crystal, symmetry, system, functional, result
monoclinic Sr₄Zn₂SbAsBi₂, Cm, -, HSE06, theoretical minimum direct band gap 0.752 eV
NaKTe, P-62m, -, r²SCAN, theoretical minimum direct band gap 1.671 eV
hexagonal RbICl₂ (rubidium dichloroiodate), P6₃/mmc, -, PBEsol+D3(BJ), theoretical minimum direct band gap 2.103 eV
In4AlP4As, I-4m2, -, r²SCAN, theoretical minimum direct band gap 1.174 eV
Sc2InY2N5, C2/m, -, HSE06, theoretical minimum direct band gap 2.168 eV; harmonic average of the effective mass of holes over crystal directions 0.574 m_0
orthorhombic N₃Cl (chlorine azide), Cmc2₁, at a pressure of 2 GPa, HISS, theoretical minimum direct band gap 4.387 eV
low-pressure magnesium boronitride, -, +1.5% axial strain in the [11̄00] direction, HSE06, theoretical minimum direct band gap 2.403 eV
CaV2O6, C2/m, "-4.5% biaxial strain in the (001) plane, other dimensions held", HSE06, theoretical minimum direct band gap 4.602 eV
trigonal Pb₅CdS₅Se, P3m1, "uniaxial ε_[0001] = +2%, ε⊥ = 0", HISS+SOC, theoretical minimum direct band gap 0.889 eV
Mg6HfO8, Fm-3m, -, HSE06, theoretical minimum direct band gap 6.224 eV; harmonic average of the effective mass of holes over crystal directions 1.862 m_0; G_Hill 97.37 GPa; isotropic Young's modulus in the Voigt–Reuss–Hill (VRH) scheme 236.3 GPa; elastic stiffness coefficient c11 227.7 GPa; elastic stiffness coefficient c12 92.32 GPa
BeZn4Se4Te, Cm, -, HSE06, theoretical minimum direct band gap 2.284 eV
trigonal In₃Al₃NP₅, P3m1, at a pressure of 4.5 GPa, LAK, theoretical minimum direct band gap 0.176 eV
tetragonal B₂NP, P4̄m2, "+2.4% equibiaxial strain in (001), other strain components zero", LAK, theoretical minimum direct band gap 1.200 eV
tetragonal lead cadmium mercury selenide (PbCd₂Hg₂Se₅), I4̄m2, -, LDA, theoretical minimum direct band gap 0.169 eV
monoclinic sodium yttrium bismuth telluride (Na₂YBiTe₄), P2/m, -, v2-sregTM, theoretical minimum direct band gap 1.723 eV
rhombohedral SrCaSeTe, R3m, -, r²SCAN, theoretical minimum direct band gap 2.850 eV